Calculated properties

formula	space group	case	theory	remark	result
Co3O8Zn2	P63mc	-	r2SCAN meta-GGA	the magnetic order is undecided	maximum local magnetic moment 0.65 μ_B; saturation magnetic polarisation J_s 0.28 T; energy of the lowest non-ferromagnetic order relative to the ferromagnetic state 0.0 meV per magnetic atom
Ho5O12Rh2	C2/m	(11-2) surface	r2SCAN meta-GGA	-	work function φ 5.27 eV
Ag2CdS3SeSi	Cm	-	HSE06 hybrid DFT	-	net spin moment 0.00 μ_B/atom
CoGe4Mn	I4/m	(114) surface	r2SCAN meta-GGA	-	work function φ 4.43 eV
CoOs7	P-6m2	-	r2SCAN meta-GGA	-	maximum local magnetic moment 0.86 μ_B; saturation magnetic polarisation J_s 0.00 T; magnitude of the spin polarization at the Fermi level 0.00 %; energy of the lowest non-ferromagnetic order relative to the ferromagnetic state -7 meV per magnetic atom
RbNbSBr4	C2	(100) surface	r2SCAN meta-GGA	-	ionisation energy 7.09 eV
LaMoO4	C2/c	-	r2SCAN meta-GGA	-	ρ 6.01 g/cm³; E_hull (compound itself excluded from the hull) 33 meV per atom; E_coh per atom 6.37 eV/atom
N8Zr7	P-1	boron interstitial	GGA-PBEsol	-	E_b of one added B atom -1.24 eV; ΔV on adding one B atom 0.2 Å³; M_tot(host cell + one B atom) − M_tot(host cell) 0.00 μ_B
D019 MoRh3	P63/mmc	(10-10) surface	r2SCAN meta-GGA	-	work function φ 4.82 eV
CuSr2Zn2	C2/m	-	r²SCAN+rVV10	-	net spin moment 0.00 μ_B/atom
CV3	Cmcm	spin polarization neglected	r2SCAN meta-GGA	-	ρ 6.08 g/cm³; E_coh per atom 5.75 eV/atom; total DOS at the Fermi energy 0.533 per eV per atom
Ag8Hg3PdSe16Sn4	Cm	-	r²SCAN+rVV10	-	ρ 6.31 g/cm³; E_hull (compound itself excluded from the hull) 57 meV per atom; E_coh per atom 3.02 eV/atom
Ca4N4Ru	P-1	(-112) surface	r2SCAN meta-GGA	-	surface energy 0.83 J/m2
Mg4O5Zn	C2/m	-	r²SCAN+rVV10	-	net spin moment 0.00 μ_B/atom
monoclinic indium tantalate	-	-	HSE06 hybrid DFT	-	calculated energy gap 5.31 eV
HfNSc	P3m1	(0001) surface	r2SCAN meta-GGA	-	surface energy 1.64 J/m2
antiperovskite Ca3OSn	Pm-3m	(100) surface	r2SCAN meta-GGA	on (100), with the saddle 0.56 eV below the gas	energy barrier for dissociating gaseous NH3 on the surface (r²SCAN) 0.00 eV
FeCo5Ge3	P63/mcm	-	r2SCAN meta-GGA	-	bulk modulus B 188 GPa
ScTaC	P-3m1	(0001) surface	r2SCAN meta-GGA	-	surface energy 1.17 J/m2
1T-PtSe2	P-3m1	neutral Se vacancy	r²SCAN+rVV10 with the RPA's correction	-	V_Se formation energy (RPA-corrected) 2.15 eV
La2O5Re	I4/m	neutral missing lanthanum atom, La-rich regime	r2SCAN meta-GGA	-	formation enthalpy 10.49 eV
Fe11Pt5	P4/mmm	(001) surface	r2SCAN meta-GGA	-	surface energy 2.25 J/m2
Sn5Y3	Fdd2	-	r2SCAN meta-GGA	-	modulus of rigidity 28 GPa; Young's modulus (Y) 73 GPa
AsCl4Cs10NbS8	Imm2	(010) surface	r2SCAN meta-GGA	-	surface energy 0.17 J/m2
AgPt2Se4	Fd-3m	-	r²SCAN+rVV10	-	bulk modulus B 88 GPa
Co6AlSi	P4/mmm	dilute Ag solute	r2SCAN meta-GGA	-	solution energy of Ag 1.60 eV; solution energy of Ag referenced to its chemical potential at saturation 1.60 eV; V(cell with one Ag solute) − V(pristine cell) 6.9 Å³
SrPd2Sb	Pnma	-	r2SCAN meta-GGA	-	volume per atom 22.6 Å3/atom
BaMg2O3	P-3m1	-	an optimally tuned hybrid with spin-orbit coupling	-	calculated energy gap 3.78 eV
LiMgZr	P-3m1	-	r2SCAN meta-GGA	-	volume per atom 22.7 Å3/atom
O32VZr15	P1	-	r²SCAN0	-	ρ 6.09 g/cm³; E_hull (compound itself excluded from the hull) 35 meV per atom
I2PY2	R-3m	(0001) surface	r²SCAN+rVV10	-	work function φ 3.97 eV
AlB2BiO6	C2	-	HSE06 hybrid DFT	-	calculated min. direct gap 6.01 eV